DFT results

At the r²SCAN level, a (110)-oriented TiTaSi4 surface (space group C2/m) (3.4-Å-thick slab) (remark: doubtful: it includes the strain energy of another functional's geometry) shows a surface energy of 2.04 J/m2. At the GGA-PBEsol level, the (100) surface of BaFe2PAs (space group I4mm) (7.7 Å film) (remark: doubtful) shows a surface energy of 1.59 J/m2.